PBEsol predicts that a random distribution of Cu on the Mo sublattice of cubic molybdenum (Im3̄m) (N_defects/N_sites = 6.0/100) has a typical Cu–Cu nearest-neighbor distance of 3.18 Å, a typical separation of Cu from its nearest Mo neighbour of 2.68 Å and a typical Mo–Mo nearest-neighbor distance of 2.66 Å.